Q: What does PBEsol give for Ge substituting for Si (site 5 of 5) in HfCo2NiSi5 [P3m1] (1 in 20)?
A: The electronic DOS in a window of about ±0.4 eV centered on the Fermi energy is 0.382 states/eV per atom.

Q: What does r2SCAN give for the (100) CsCuSe surface [No. 63] (5.4 Å film)?
A: The surface energy per unit area is 0.2 J/m².

Task: estimate the r²SCAN+SOC result for neutral Pt(Zr) (14-fold site) in Zr4PtCu [No. 123] (24-atom cell, from the pure elements) (remark: doubtful: it includes the strain energy of another functional's geometry).
Answer: formation enthalpy -0.2 eV

Q: What does HSE06 give for Sb(Si) in SrCu2SiS4 [No. 121] (1 in 4) (remark: doubtful: it includes the strain energy of another functional's geometry)?
A: The substitutional energy is 3.6 eV.

Task: estimate the r2SCAN result for Cu substituting for Co in CoPt7 [Fm-3m] (1 in 4).
Answer: largest local spin magnetic moment μ_spin 2.382 Bohr magnetons

Task: estimate the PBEsol result for Ta2TiNb12 [No. 87].
Answer: second-order elastic constant C33 267.8 GPa, second-order elastic constant C44 28.46 GPa, maximum phonon frequency at Γ (simulation cell) 197.8 cm-1, mixing enthalpy with respect to I4/m TiNb4 and I4/m TaNb4 1.335 meV per atom, Hill-averaged Poisson ratio 0.399 and polycrystalline longitudinal elastic wave velocity vl 4.922 km s⁻¹

Task: estimate the r2SCAN result for Ni(Cr) in Rb2CrH5 [No. 123] (1 in 4) (remark: not the ground state).
Answer: total spin moment per cell 10 Bohr magnetons and largest local spin magnetic moment μ_spin 2.507 Bohr magnetons

Task: estimate the HSE06 result for Hf(Nb) (next to 1 C and 5 N) in ZrNbCN [No. 99] (12.5% Hf).
Answer: electronic DOS in a window of about ±0.4 eV centered on the Fermi energy 0.276 states/eV per atom